First-principles data

reaction of adsorbed NH with adsorbed O to form adsorbed OH and adsorbed N on molybdenum (321) / rev-vdW-DF2 (remark: this method missed its lab check) / activation barrier from reactants adsorbed at infinite separation 0.89 eV
elementary step CH3C(CH2)CHC(CH3)CH2O* + O* → CH3C(CH)CHC(CH3)CH2O* + OH* on Ru(10-11) / rev-vdW-DF2 (remark: this method missed its lab check) / activation barrier from reactants adsorbed at infinite separation 1.28 eV
elementary step CHCHCCHC* + O* → CCHCCHC* + OH* on Rh(111) / rev-vdW-DF2 (remark: this method missed its lab check) / activation barrier from reactants adsorbed at infinite separation 1.69 eV